Calculated properties

When substitutional gallium on the aluminum site neighboring substitutional lanthanum on the aluminum site in α-aluminium oxide (charge +1, spin 1/2, about C1 symmetry, nucleus: La with 10 O at 2.14 to 3.04 Å, part of the defect, 4.16 Å from the atom with the most spin) is calculated with PBEsol on HSE06 geometries, the net spin within the atom's Voronoi cell is 0.035 electrons.
We ran r2SCAN+rVV10 on an unsupported 6-cation-layer ZrO<sub>2</sub> (-111) slab cleaved from the monoclinic P21/c phase (2 H<sub>2</sub>O per face per 44 Å² cell, 2 La_Zr and 1 O vacancy, surface-layer dopants) (remark: not checked against measurements; includes a lasting rearrangement of the host; sensitive to the arrangement of H; the k-mesh can miss a band edge) and found that its ionization energy of the surface near the dopants is 6.29 eV, its far-side ionization potential (IP) is 6.62 eV, its χ (dopant-side surface) is 2.08 eV, its far-side electron affinity is 2.42 eV and its calculated E<sub>gap</sub> (counting any surface states) is 4.21 eV.
When the band of the bend of OH bonded to Si (mixed with the Si-O stretch of OH bonded to Si; motion of the slab's own bonds; 2 modes per cell) at the reacting site after the step O-Mo(NMe2)3* → O-MoH(NMe2)2* + MeN=CH2 (earlier: Mo(NMe2)4 binds at O-H and loses NMe2 as HNMe2) on (101)-oriented alpha-cristobalite SiO<sub>2</sub> with 4.9 Q3 Si-OH surface sites per nm² (slab model with a cell area of 1.6 nm²) is calculated with DFT (PBEsol) (remark: not checked against measurements; the product may have lower forms), the IR band intensity per simulation cell (electric field along the surface normal) is 29 km/mol.
When Ir(CH<sub>2</sub>CHCH<sub>2</sub>) adsorbed on Si-terminated IrSi(011) (axes b < a < c) with 15.3 Si per nm² adsorbed beforehand (periodic surface cell of 1.57 square nanometres) is calculated with rev-vdW-DF2 (remark: the surface itself rearranges; an adsorbed state may be short-lived; the layer is metastable), the adsorbate net charge from Bader charge analysis is -1.63 e, the work function change upon adsorption, ΔΦ is -0.22 eV and the ω<sub>max</sub> of the adsorbate (harmonic) is 3100 1/cm.
We ran BEEF-vdW on rescaled rev-vdW-DF2 geometries on one Pt_Ti substitutional defect at 2.2 Å depth under the TiN(100) surface (remark: the same calculation in rev-vdW-DF2 missed its lab check on pure metals; run without spin, though it may be magnetic) and found that its substitutional energy of Pt at the Ti site (μ_Pt and μ_Ti from the pure solids) is 6.29 eV and its energy of the impurity at this site relative to the same kind of site 4.2 Å deep (negative means more stable here) is -0.99 eV.
We ran binary-encounter-Bethe (BEB) theory on G0W0 levels//ωB97X-D3(BJ) on gaseous SiH(OEt)3 (name: triethoxysilane) (remark: not checked against measurements) and found that its electron-impact TICS at 12 eV is 0.352 Å², its electron-impact TICS at 15 eV is 2.41 Å², its electron-impact TICS at 20 eV is 7.86 Å², its electron-impact TICS at 30 eV is 16.3 Å², its electron-impact TICS at 50 eV is 23.7 Å² and its electron-impact TICS at 70 eV is 25.6 Å².
When the aqueous cleavage of the Si-O bond of Si(OSiH3)2(O⁻)-OSiH3 (a cluster model of SiO2 in an alkali) by HF with H3O⁺ (3 more waters included explicitly, 1 mol dm⁻³ etchant with its components already associated, proceeds associatively) is calculated with LC-ωPBE-D3(BJ)/SMD//B3LYP-D4 (remark: this method missed its lab check; the change with temperature is unreliable), the log10(k<sub>Eyring</sub>/s⁻¹) per bond at 80 °C with 1 mol/L pre-associated etchant is 5.9.
When a Ga atom (neighbours O at 1.89, 1.96, 1.98 and 2.08 Å; H at 1.63 Å; nearest metal Ga at 2.96 Å; 1.63 Å from the defect) at an O vacancy with one H 3.9 Å away (charge -1; as H on metal; the missing O was bonded to 1 Ga and 3 Zn; the metals nearest to the vacant site are Zn at 1.5 Å, Zn at 1.6 Å, Zn at 1.8 Å, Zn at 2.0 Å and Zn at 3.3 Å) in amorphous Ga-Zn oxide (Ga:Zn = 1:2) is calculated with r2SCAN meta-GGA (remark: such values missed their lab check; a learned potential made the glass; metals trap two of the electrons, and in HSE06 such forms are almost never as stable as charge +1), the ⁷¹Ga C_Q is -25.6 MHz and the EFG tensor asymmetry is 0.62.